DFT results

1. β-Si₃N₄(0001) surface with 6.0 NH₂ and 6.0 NH groups per nm², C atom (in C9H24N3Zr; bonded to 3 H and C; one of 3 alike) of the adsorbed product of the step N-H* + Zr(NEtMe)4 → N-Zr(NEtMe)3* + HNEtMe, coverage = 0.67/nm2: r2SCAN ΔSCF on r2SCAN+rVV10 geometries (remark: its lab check passed, but had no case like this; the product may have lower forms) BE(C 1s) relative to E_vac of the surface prior to adsorption (single-line experimental calibration) 288.86 eV
2. pristine Cu(100), ordered monolayer of the sulfonic acid C10H5F17O3S (R-SO3H → RSO3* + ½ H2, R = 1H,1H,2H,2H-perfluorodecyl), packing density 2.25 molecules/nm², 1 per supercell: r2SCAN+rVV10 on rev-vdW-DF2 geometries (remark: this kind of calculation missed its lab check; such changes were mostly too negative) work function difference (coated minus uncoated) -1.09 eV
3. the gas-phase oxidative addition Ir(acac)(CO)2 + HBr → IrH(acac)Br(CO)2, acac: acetylacetonate: ωB97M-V//ωB97X-D3(BJ) (remark: this method missed its lab check on transition metals' reaction enthalpies; the path may end in a higher isomer of the product) Δ_rH(298 K) -66.9 kJ/mol, Gibbs free energy of reaction at 100 °C and 1 bar -10.1 kJ/mol, Gibbs free energy of reaction at 200 °C and 1 bar 5.7 kJ/mol, Gibbs free energy of reaction at 300 °C and 1 bar 21.6 kJ/mol, Gibbs free energy of reaction at 400 °C and 1 bar 37.5 kJ/mol
4. amorphous indium gallium zinc oxide with an atomic ratio of In:Ga:Zn = 3:1:1, O atom (bonded to 2 In and 1 Ga; 3.50 Å from the defect) at interstitial H (charge -1; as a hydroxyl; nearest metals Ga at 2.4 Å, Ga at 2.4 Å, In at 3.0 Å, In at 3.0 Å and Zn at 3.3 Å): DFT-r2SCAN (remark: such values missed their lab check; a learned potential made the glass; metals trap two of the electrons, and in HSE06 such forms are almost never as stable as charge +1; includes a lasting rearrangement of the glass) electric quadrupole coupling constant C_Q of the O-17 nucleus 5.44 MHz, quadrupole asymmetry parameter η 0.46
5. amorphous In₂O₃, O atom (bonded to 4 In; 3.28 Å from the defect) at interstitial H (charge +1; as a hydroxyl; nearest metals In at 2.4 Å, In at 2.4 Å, In at 2.5 Å, In at 2.7 Å and In at 3.5 Å): HSE06 on r2SCAN geometries (remark: such values missed their lab check; a learned potential made the glass; the structure isn't a minimum in HSE06) electric quadrupole coupling constant C_Q of the O-17 nucleus 2.12 MHz
6. SiO2 on Si0.75Ge0.25(110) strained to Si, Si dangling bond (backed by three Si, a centre of the Pb family) near the interface, 0.7 Å into the Si0.75Ge0.25 from interface 2, total charge 0, reaction: Si• + H2O → Si-OH + H: LC-ωPBE + transition-state theory with a kT/h prefactor (remark: one path at one site in one model; the bonds that change differ from those named; the released atom ends up bonded, not free; the products have a lower arrangement; not checked against measurements) log10 k_−1 (k_−1 in s⁻¹, reverse step, ZPE-corrected) at 125 °C 6.1, log10 k_−1 (k_−1 in s⁻¹, reverse step, ZPE-corrected) at 400 °C 9.1
7. aqueous reaction between HF and Si(OH)₃-CH₂SiH₃ (a cluster analogue of SiC or SiCO) that breaks the Si–C linkage, 1 M etchant, +6 explicit H2O, dissociative route: ωB97M-V/SMD//B3LYP-D4 (remark: this method missed its lab check) Gibbs energy of activation at 25 °C taken as the largest increase from the reactants or any preceding minimum 159.6 kJ/mol, log10 of the reaction rate per bond in 1/s from the Eyring equation at 25 °C with 1 M etchant -15.2, Eyring log(k_2/M⁻¹ s⁻¹) per bond at 25 °C and infinite dilution -15.2
8. vacant O site in amorphous Sn–Zn oxide (Sn:Zn = 1:1), electron chemical potential at the CBM, ½O₂ as the reservoir: DFT-r2SCAN (remark: a learned potential made the glass; not checked against measurements; some of its traps are shallow in r2SCAN, and may ionise in a larger cell) SD of E_form over sites (charge state 0) 0.51 eV